Simulation summary

According to r2SCAN+rVV10, C11H8HgI3N3O (C2/m) has an average atomic basin volume of mercury from Bader analysis of 25.6 Å³, an average atomic basin volume of carbon from Bader analysis of 9.7 Å³, an average atomic basin volume of oxygen from Bader analysis of 18.3 Å³, an average atomic basin volume of nitrogen from Bader analysis of 14.1 Å³, an average atomic basin volume of hydrogen from Bader analysis of 6.3 Å³ and an average atomic basin volume of iodine from Bader analysis of 47.5 Å³. According to r2SCAN+rVV10, KCmGeS4 (No. 4) has an average atomic basin volume of potassium from Bader analysis of 21.6 Å³, a mean Bader volume per curium atom of 19.5 Å³, an average atomic basin volume of germanium from Bader analysis of 12.1 Å³ and an average atomic basin volume of sulfur from Bader analysis of 31.1 Å³. According to r2SCAN meta-GGA, RbPtIrO6 (No. 149) has an average atomic basin volume of rubidium from Bader analysis of 27.5 Å³, an average atomic basin volume of platinum from Bader analysis of 12.4 Å³, an average atomic basin volume of iridium from Bader analysis of 11.0 Å³ and an average atomic basin volume of oxygen from Bader analysis of 15.1 Å³. At the r2SCAN meta-GGA level, SrAg9Al2 (I41/amd) shows an average atomic basin volume of strontium from Bader analysis of 20.0 Å³, an average atomic basin volume of silver from Bader analysis of 20.7 Å³ and an average atomic basin volume of aluminum from Bader analysis of 11.6 Å³. According to r2SCAN+rVV10, Ba2US6 (No. 137) has an average atomic basin volume of barium from Bader analysis of 26.1 Å³, an average atomic basin volume of uranium from Bader analysis of 18.4 Å³ and an average atomic basin volume of sulfur from Bader analysis of 27.1 Å³. According to r2SCAN meta-GGA, SrIrCu3 (Cmcm) has an average atomic basin volume of strontium from Bader analysis of 17.5 Å³, an average atomic basin volume of iridium from Bader analysis of 20.9 Å³ and an average atomic basin volume of copper from Bader analysis of 15.6 Å³. At the r2SCAN meta-GGA level, YPdPt (No. 63) shows an average atomic basin volume of yttrium from Bader analysis of 14.1 Å³, an average atomic basin volume of palladium from Bader analysis of 20.1 Å³ and an average atomic basin volume of platinum from Bader analysis of 22.6 Å³. According to r2SCAN meta-GGA, ScTi2GaN (No. 123) has an average atomic basin volume of scandium from Bader analysis of 10.6 Å³, an average atomic basin volume of titanium from Bader analysis of 11.9 Å³, an average atomic basin volume of gallium from Bader analysis of 26.7 Å³ and an average atomic basin volume of nitrogen from Bader analysis of 12.3 Å³. At the r2SCAN+rVV10 level, Y4OsBr4 (C2/c) shows an average atomic basin volume of yttrium from Bader analysis of 17.2 Å³, an average atomic basin volume of osmium from Bader analysis of 38.2 Å³ and an average atomic basin volume of bromine from Bader analysis of 35.1 Å³. At the r2SCAN+rVV10 level, UHSe2 (No. 160) shows an average atomic basin volume of uranium from Bader analysis of 17.8 Å³, an average atomic basin volume of hydrogen from Bader analysis of 5.5 Å³ and an average atomic basin volume of selenium from Bader analysis of 29.8 Å³. At the r2SCAN+rVV10 level, La8P3Te4Se (No. 166) shows an average atomic basin volume of lanthanum from Bader analysis of 23.7 Å³, an average atomic basin volume of phosphorus from Bader analysis of 33.0 Å³, an average atomic basin volume of tellurium from Bader analysis of 42.0 Å³ and an average atomic basin volume of selenium from Bader analysis of 33.2 Å³. At the r2SCAN meta-GGA level, WFeRuZn (No. 216) shows an average atomic basin volume of tungsten from Bader analysis of 15.1 Å³, an average atomic basin volume of iron from Bader analysis of 11.6 Å³, an average atomic basin volume of ruthenium from Bader analysis of 16.4 Å³ and an average atomic basin volume of zinc from Bader analysis of 11.1 Å³. According to r2SCAN meta-GGA, KCrTeO6 (No. 149) has an average atomic basin volume of potassium from Bader analysis of 20.8 Å³, an average atomic basin volume of chromium from Bader analysis of 6.4 Å³, an average atomic basin volume of tellurium from Bader analysis of 8.9 Å³ and an average atomic basin volume of oxygen from Bader analysis of 15.7 Å³. According to r2SCAN meta-GGA, La2Sn (No. 139) has an average atomic basin volume of lanthanum from Bader analysis of 28.7 Å³ and an average atomic basin volume of tin from Bader analysis of 38.5 Å³. At the r2SCAN meta-GGA level, Rb2OsF6 (No. 164) shows an average atomic basin volume of rubidium from Bader analysis of 24.0 Å³, an average atomic basin volume of osmium from Bader analysis of 11.9 Å³ and an average atomic basin volume of fluorine from Bader analysis of 14.5 Å³. According to r2SCAN meta-GGA, BaYZn4 (P6/mmm) has an average atomic basin volume of barium from Bader analysis of 31.3 Å³, an average atomic basin volume of yttrium from Bader analysis of 16.1 Å³ and an average atomic basin volume of zinc from Bader analysis of 24.0 Å³.